First-principles data

SiH<sub>3</sub>Cl on the Si-terminated (110) surface of Mo<sub>3</sub>Si was studied in detailed balance with unit sticking on rev-vdW-DF2 (remark: this method missed its lab check on binding energies), where its log10 of the desorption rate constant in s⁻¹ (200 °C) equals 0.6, its log10 of the desorption rate constant in s⁻¹ (300 °C) equals 3.4 and its log10 of the desorption rate constant in s⁻¹ (400 °C) equals 5.3.
Within detailed balance with unit sticking on optB88-vdW//rev-vdW-DF2, MoF<sub>5</sub>/MoSi<sub>2</sub>(10-11) (hexagonal phase, Si termination) (remark: the same calculation in rev-vdW-DF2 missed its lab check on binding energies; the surface itself rearranges) is found to have a log10 of the desorption rate constant in s⁻¹ (200 °C) of -6.5, a log10 of the desorption rate constant in s⁻¹ (300 °C) of -2.1 and a log10 of the desorption rate constant in s⁻¹ (400 °C) of 1.0.
CpH* on Ru(10-15) was studied in detailed balance with unit sticking on optB88-vdW//rev-vdW-DF2 (remark: the same calculation in rev-vdW-DF2 missed its lab check on binding energies), where its log10 of the desorption rate constant in s⁻¹ (200 °C) equals -11.2, its log10 of the desorption rate constant in s⁻¹ (300 °C) equals -6.2 and its log10 of the desorption rate constant in s⁻¹ (400 °C) equals -2.7.
the POF<sub>3</sub>/Ir(111) adsorption system was studied in detailed balance with unit sticking on r2SCAN+rVV10//rev-vdW-DF2 (remark: the same calculation in rev-vdW-DF2 missed its lab check on binding energies), where its log10 of the desorption rate constant in s⁻¹ (200 °C) equals 10.7, its log10 of the desorption rate constant in s⁻¹ (300 °C) equals 11.8 and its log10 of the desorption rate constant in s⁻¹ (400 °C) equals 12.5.
Within detailed balance with unit sticking on optB88-vdW//rev-vdW-DF2, the Al(CH<sub>3</sub>)Br<sub>2</sub>/Mo(111) adsorption system (remark: the same calculation in rev-vdW-DF2 missed its lab check on binding energies) is found to have a log10 of the desorption rate constant in s⁻¹ (200 °C) of -19.9, a log10 of the desorption rate constant in s⁻¹ (300 °C) of -13.4 and a log10 of the desorption rate constant in s⁻¹ (400 °C) of -8.8.
Within detailed balance with unit sticking on rev-vdW-DF2, SiBr<sub>4</sub> on the Si/Ti-terminated C54 TiSi<sub>2</sub>(131) surface (a < b < c setting) (remark: this method missed its lab check on binding energies; a pose with a barely broken bond is lower; some starts fell apart, so it may be short-lived) is found to have a log10 of the desorption rate constant in s⁻¹ (200 °C) of 5.9, a log10 of the desorption rate constant in s⁻¹ (300 °C) of 7.5 and a log10 of the desorption rate constant in s⁻¹ (400 °C) of 8.6.
Within detailed balance with unit sticking on rev-vdW-DF2, SiF<sub>3</sub>I adsorbed on Si-terminated IrSi(011) (axes b < a < c) (remark: this method missed its lab check on binding energies) is found to have a log10 of the desorption rate constant in s⁻¹ (200 °C) of 12.3, a log10 of the desorption rate constant in s⁻¹ (300 °C) of 12.9 and a log10 of the desorption rate constant in s⁻¹ (400 °C) of 13.3.
Within detailed balance with unit sticking on RPBE//rev-vdW-DF2, the CH<sub>2</sub>CHI/Rh(111) adsorption system (remark: the same calculation in rev-vdW-DF2 missed its lab check on binding energies; some starts fell apart, so it may be short-lived) is found to have a log10 of the desorption rate constant in s⁻¹ (200 °C) of 9.2, a log10 of the desorption rate constant in s⁻¹ (300 °C) of 10.6 and a log10 of the desorption rate constant in s⁻¹ (400 °C) of 11.5.